LDA run on polar orthorhombic (Pca21) HfO2, (011) film at -1% biaxial strain, uniform polarization reversal through the tetragonal structure (remark: not checked against measurements) finished: barrier height for polarization switching = 76.6 meV per formula unit, Ps = ΔP/2 along the c axis = 58.7 μC/cm2
PBEsol run on wurtzite AlN doped with 4.17% B on the cation sites, (0001) layer, +2% biaxial strain, one quasi-random Al₄₆B₂N₄₈ structure, lowest polarization-inversion path found with no constraint on the path, 48 formula units (remark: not checked against measurements) finished: barrier height for polarization switching = 76.5 meV per formula unit
HSE06 on r²SCAN+rVV10 geometries run on wurtzite Al₀.₆₇Sc₀.₃₃N doped with 16.7% La on the cation sites, (0001) layer, 0% biaxial strain, one quasi-random Al₂₄Sc₁₆La₈N₄₈ structure, lowest polarization-inversion path found with no constraint on the path, 48 formula units (remark: not checked against measurements) finished: barrier height for polarization switching = 31.3 meV per formula unit
HSE06 on r²SCAN+rVV10 geometries run on Pca2₁ Hf₀.₅Zr₀.₅O₂ with 6.25% Ti on the cation sites, film orientation (111), biaxial strain -3%, one Hf₁₅Zr₁₅Ti₂O₆₄ SQS, switching path: uniform, polar ↔ spacer layer swap (remark: not checked against measurements) finished: barrier height for polarization switching = 16.6 meV per formula unit